Computed values

With CCSD(T)//PBE0-D3(BJ), we obtain for the gas-phase reaction GaCl2(O2CH) → GaCl2 + O2CH (remark: not checked against measurements; a large T1 diagnostic; the program warned about an electronic state) a reaction enthalpy for bond cleavage at 298 K of 457.2 kJ/mol.